DFT results

[G0W0 with the Bethe-Salpeter equation (from r2SCAN)] Ba2 O3 Pd1 (space group No. 71): lowest direct exciton energy (G0W0+BSE) = 1.79 eV, S1 exciton binding energy on the G₀W₀ band structure = 0.46 eV
[r²SCAN] Co1 Ni6 (space group No. 187): maximum atomic magnetic moment μ_max = 2.16 μ_B, saturation magnetic polarisation Js = 0.93 T, abs(P(EF)) = 83 %, energy advantage of parallel spin alignment over the best alternative arrangement = 20 meV per magnetic atom
[r²SCAN] Cs4SiTe4 (space group P-43n), (211) surface: E_surf = 0.2 J m-2
[r2SCAN+U] Ca1 Ni1 O2 (space group No. 227): volume = 11 Å^3/atom
[r²SCAN] Ti4VN4 (space group I4/m): maximum atomic magnetic moment μ_max = 1.22 μ_B, saturation magnetic polarisation Js = 0.17 T, abs(P(EF)) = 36 %, energy advantage of parallel spin alignment over the best alternative arrangement = 31 meV per magnetic atom
[r2SCAN+rVV10] Au1 Ga1 Hf1 O3 (space group No. 14): calculated density = 10.91 g/cm^3, energy relative to the most stable decomposition products = 81 meV per atom, cohesive energy = 6.15 eV per atom, D(EF) = 0.03 per eV per atom
[r2SCAN+rVV10] Ga3 Nb5 Zn1 (space group No. 193), spin-unpolarized: bulk modulus K = 175 GPa
[r²SCAN] CdZn4Te5 (space group P21): G-modulus = 22 GPa, modulus of elasticity = 57 GPa